We ran LAK on Pt3Ge2 (space group Cmcm) (remark: not checked against measurements; the lattice has imaginary phonons at 295 K in one or more functionals) and found that its Fermi surface area summed over both spins is 23.6 Å⁻², its mean Fermi velocity is 7.69 ×10⁵ m/s and its density of states at the Fermi level is 0.342 states/(eV atom).
When ScPtGa (space group Pnma) is calculated with LAK (remark: not checked against measurements), the Fermi surface area summed over both spins is 22.3 Å⁻², the mean Fermi velocity is 6.19 ×10⁵ m/s and the density of states at the Fermi level is 0.421 states/(eV atom).
We ran RPBE on Nb3B4 (space group Immm) (remark: not checked against measurements) and found that its Fermi surface area summed over both spins is 29.0 Å⁻², its mean Fermi velocity is 6.80 ×10⁵ m/s and its density of states at the Fermi level is 0.303 states/(eV atom).